Calculations on V_O near the a-HfO₂/a-SiO₂ interface (5.6 Å into the amorphous HfO2 from interface 2, total charge +1, reaction: H in the O vacancy → the vacancy + H on a nearby anion) with HSE06 hybrid DFT (remark: one path at one site in one model; the products have a lower arrangement; not checked against measurements) yield a reverse barrier of 0.54 eV and a reaction energy (final less initial state) of 2.60 eV. With HSE06 hybrid DFT, we obtain for C at the P position next to a P antisite on the In site in InP (indium phosphide) (most favourable atomic arrangement for each defect charge) a lowest principal value of the elastic dipole (positive if it expands the crystal) (charge -1, Fermi level at the valence band top) of -12.5 eV, a middle principal value of the elastic dipole (positive if it expands the crystal) (charge -1, Fermi level at the valence band top) of -11.6 eV and a highest principal value of the elastic dipole (positive if it expands the crystal) (charge -1, Fermi level at the valence band top) of -11.6 eV. With r2SCAN+rVV10 with HSE06 band edges, we obtain for F at the As position in ordered AlSb₀.₅As₀.₅ (P-4m2, no. 115) (alloy with an ordered atomic arrangement) (remark: such peaks were too low in GaN) an emission peak if radiative (electron capture at charge +2) of 0.44 eV. With HSE06 on r2SCAN geometries, we obtain for an H atom (neighbours In at 1.86 Å (which has 5 O), In at 2.03 Å (5 O); nearest O at 2.44 and 2.53 Å) at interstitial H (charge -1; as H on metal; nearest metals In at 1.9 Å, In at 2.0 Å, Zn at 2.7 Å, In at 2.9 Å and In at 3.5 Å) in amorphous In-Zn oxide (In:Zn = 5:1) (remark: such values missed their lab check, which had only other elements; a learned potential made the glass; usually not the lowest form at this charge; includes a lasting rearrangement of the glass) a quadrupole coupling C_Q of ²H of 0.061 MHz and a field-gradient asymmetry η of 0.13. Calculations on the etch step I(g) → I (on the site's own Ge), with none of the surface's bonds parted (the first reaction of I• near the Ge-Ge back bond of (*Ge)3GeI) on Ge(111) with one H on each top Ge atom (surface unit cell of 1.25 nm²) with r2SCAN+rVV10 (remark: its electronic state is in doubt; the saddle may be that of another motion; without the halogen atom's spin-orbit coupling) yield a zero-point correction to the transition-state energy (relative to the separated reactants) of 0.00 eV. With PBEsol ΔSCF on r2SCAN+rVV10 geometries, we obtain for a surface Si atom (bonded to 3 O, and to O of the adsorbate; 1.5 Å below the adsorbate-free surface's top heavy atom) beside reacted atomic O (turned into H2NO (with NH2 from the slab, on Si)) on α-cristobalite SiO2(101) with 4.9 NH2 per nm² (coverage 0.61 per nm²) (remark: its lab check passed, but had no case like this; one of several forms of this termination; the surface is metastable, as it has a lower form; other products may be lower) a core-level Si 2p3/2 binding energy (from the vacuum level of the adsorbate-free surface, calibrated to one measured line) of 106.82 eV and a core-level Si 2p3/2 binding-energy shift (relative to the substrate's own line) of 0.03 eV. With ωB97X-D3(BJ), we obtain for the reactant complex of the gas-phase abstraction MoI4 + SiCl3 → MoI3 + SiCl3I (quartet) an entropy at 298 K and 1 bar relative to the separated reactants of -183.4 J/(mol K), a Mo-Si distance (additional bond between the two reactants) of 2.69 Å, a Mo-Si Mayer bond order (additional bond between the two reactants) of 0.48, a total Hirshfeld charge on the first reactant's atoms of 0.11 e and a net spin population on the first reactant's atoms of 2.62. Calculations on the elementary step CH₃C(CH₂)CH₃* + * → CH₃C(CH)CH₃* + H* on Mo₅Si₃(110) with Si termination with harmonic transition-state theory on r2SCAN+rVV10//rev-vdW-DF2 (remark: the same calculation in rev-vdW-DF2 missed its lab check on barriers) yield a log10 of the forward rate constant in s⁻¹ (200 °C) of 5.8, a log10 of the forward rate constant in s⁻¹ (300 °C) of 7.0, a log10 of the forward rate constant in s⁻¹ (400 °C) of 7.9, a log10 of the backward rate constant in s⁻¹ (300 °C, per site at unit coverages) of 7.8 and a log10 of the reaction probability per collision from the gas (300 °C) of 0.0. With r2SCAN+rVV10, we obtain for adsorption structure of SiH₃(NiPr₂) on bare, non-hydroxylated m-HfO₂(001) (adsorbed without dissociation, 0.95/nm²) (remark: not checked against measurements; the surface is metastable, as it has a lower form; at best metastable, as a reacted form is lower in r2SCAN+rVV10; a bond of the surface opens) an adsorption energy (negative if bound) of -2.29 eV. Calculations on Ti₂AlN (P6₃/mmc, no. 194) (Mₙ₊₁AXₙ structure, (0001) plane sheared along [1-100], remaining stresses relaxed to zero) with DFT (PBEsol) yield a true shear stress (at 13.1% shear strain) of 11.8 GPa and a true shear stress (at 14% shear strain) of 11.0 GPa. Calculations on a surface F atom (bonded to Al, and to Mg of the adsorbate; 0.2 Å above the adsorbate-free surface's top heavy atom; one of 2 alike) beside intact adsorbed MgCp2 on amorphous Al₂O₃ with 7.2 F atoms/nm² (at a coverage of 0.90/nm²) with r2SCAN on r2SCAN+rVV10 geometries (remark: one small patch, and a learned potential made the glass; the surface is metastable, as it has a lower form; partly dissociated, with a bond stretched by over 18%; a bond of the surface opens) yield a Bader charge of F (ground state) of -0.88 e and a Bader charge of F (with the core hole, counting its charge) of -0.05 e. Calculations on rocksalt-structured GaN with 12.5% of its cation sites taken by Li and 25% by Zr (zero pressure, one Ga₃₀Zr₁₂Li₆N₄₈ SQS) with r2SCAN meta-GGA (remark: the same calculation in HSE06 missed its lab check) yield a calculated band gap (counting any defect levels) of 1.90 eV. With HISS, we obtain for Zn on Ga's site with added H near the interface of Al2O3 on GaN(0001) (at a depth of 3.4 Å in GaN, measured from interface 1 between its Ga face (0001) and Al₂O₃) (remark: one site in one model; not checked against measurements) a binding energy (positive if bound) relative to a free H atom (charge 0 before and after) of 4.17 eV, a binding energy (positive if bound) relative to a free H atom (Fermi level at the VBM of GaN) of 4.17 eV, a binding energy (positive if bound) relative to a free H atom (Fermi level at mid-gap of GaN) of 2.67 eV and a binding energy (positive if bound) relative to a free H atom (Fermi level at the CBM of GaN) of 0.64 eV. Calculations on an O atom (bonded to 2 In and 2 Zn; 3.10 Å from the defect) at interstitial H (charge -1; as a hydroxyl; nearest metals Zn at 2.5 Å, Ga at 2.7 Å, Zn at 2.7 Å, In at 2.9 Å and In at 2.9 Å) in amorphous mixed oxide of indium, gallium and zinc in the atomic proportions 2:1:3 with r2SCAN meta-GGA (remark: not checked against measurements; a learned potential made the glass; it may ionize in a larger cell; metals trap two of the electrons, and in HSE06 such forms are almost never as stable as charge +1; includes a lasting rearrangement of the glass; without the cell's charged background, about 0.2 eV higher per unit of positive charge; with the core hole its sign may differ) yield an initial-state O 1s binding-energy shift (relative to its element's mean in the defect-free film) of -0.09 eV and an initial-state O 1s binding-energy shift (relative to the same atom without the defect) of -0.08 eV. Calculations on Ir(100) slab with a NH adsorbate layer (1.19 nm² surface supercell) with r2SCAN+rVV10//rev-vdW-DF2 (remark: the surface itself rearranges; lies above a mixture of thinner and denser layers in rev-vdW-DF2) yield a mean formation energy per adsorbate (9.2 per nm², against NH3(g) and H2(g)) of 0.13 eV. Calculations on B located at the Σ5 (001) twist grain boundary of fcc Cu (0.64 nm² per solute atom) with r2SCAN meta-GGA (remark: only its sign was checked against measurements) yield a Rice-Wang change in the work of separation per solute atom (negative if embrittling) (solute at its most stable site on either fracture surface) of 0.65 eV and a change in the work of separation per area (solute at its most stable site on either fracture surface) of 0.16 J/m².